First-principles data

| formula | system | method | remark | surface stress along the 6.08 Å cell edge (tensile positive) [N/m] | surface stress component perpendicular to the 6.08 Å axis (positive in tension) [N/m] | surface shear stress magnitude along the 6.08 Å cell vector [N/m] |
|---|---|---|---|---|---|---|
| C2/m β-Ga2O3 as a free-standing (-201) film of 6 cation layers | p(2×1), on each face 1 O each exchanged for 2 Cl per 45 Å² cell, hkl on a = 12.2, b = 3.0, c = 5.8 Å | r2SCAN+rVV10 | not checked against measurements | -3.00 | -1.93 | 0.09 |